{"formula": "freestanding (100)-oriented antipolar Pbca ZrO2 thin film with a thickness of 6 cation layers", "case": "Miller indices referred to a 10.1 × 5.3 × 5.1 Å cell, 2 HF adsorbed per 27 Å² surface cell on each side", "xc": "r2SCAN on r2SCAN+rVV10 geometries", "remark": "not checked against measurements; the bare film is only metastable", "average adsorption energy E_ads per HF molecule, referenced to the clean slab (negative if favourable) [eV]": -2.331}
{"formula": "substrate-free Hf0.5Zr0.5O2 film with a thickness of 3 cation layers, cut parallel to the (001) plane of the polar Pca21 crystal", "case": "1 O²⁻ per 53 Å² in excess on the positive surface with an equal deficit on the negative surface, 1×2 cell, Hf and Zr occupying alternate planes, polar along c", "xc": "PBEsol on r2SCAN+rVV10 geometries", "remark": "not checked against measurements; the bare film is only metastable; it may have no barrier to the lower form; only metastable", "energy change relative to the bare film per pair of surface charges added (negative = favorable) [eV]": -2.048}